Crystal	Space group	Case	Functional	Result
Ge2Si	C2/m	-	GFN1-xTB (tight binding)	frequency of the lowest Γ-point optical mode (negative values denote imaginary frequencies) 71.60 cm⁻¹
ordered Cd0.5Zn0.5S	P3m1	-	r²SCAN	frequency of the lowest Γ-point optical mode (negative values denote imaginary frequencies) 29.01 cm⁻¹; ε∞ (isotropic average) 5.486; long-wavelength index of refraction (isotropic average) 2.342
anatase titanium dioxide	I4_1/amd	-2% biaxial strain in the (100) plane	Buckingham (force field)	frequency of the lowest Γ-point optical mode (negative values denote imaginary frequencies) 221.6 cm⁻¹
orthorhombic sodium hydroxide	-	-4.5% uniaxial strain along [010], other dimensions held	PBE	frequency of the lowest Γ-point optical mode (negative values denote imaginary frequencies) -320.2 cm⁻¹